{"formula": "amorphous InGaZnO4", "case": "Ga atom (bonded to 4 O and 1 H; to 5 O without the defect; 1.83 Å from the defect) at an O vacancy holding one H (charge +1; as H on metal; the missing O was bonded to 1 In, 1 Ga and 1 Zn; nearest metals Zn at 1.9 Å, Ga at 2.0 Å, In at 2.2 Å, Ga at 2.6 Å and Ga at 2.9 Å)", "xc": "HSE06 on r2SCAN geometries", "remark": "such values missed their lab check; a learned potential made the glass", "⁷¹Ga QCC (C_Q) [MHz]": -13.0}
{"formula": "amorphous In-Ga-Zn oxide (In:Ga:Zn = 2:2:1)", "case": "Ga atom (bonded to 4 O; 3.58 Å from the defect) at interstitial H (charge +1; as a hydroxyl; nearest metals Ga at 2.4 Å, In at 2.5 Å, Ga at 2.5 Å, Zn at 2.6 Å and Ga at 2.9 Å)", "xc": "r2SCAN", "remark": "such values missed their lab check; a learned potential made the glass", "⁷¹Ga QCC (C_Q) [MHz]": 17.2, "EFG asymmetry parameter η": 0.71}